Calculated properties

[r2SCAN] Be31NiO32 (space group Fmm2): theoretical E_gap = 2.05 eV